First-principles data

SevenNet-0 (machine-learned potential) gives TlNbO4 in P2/c a volume of 13.2 A^3/atom.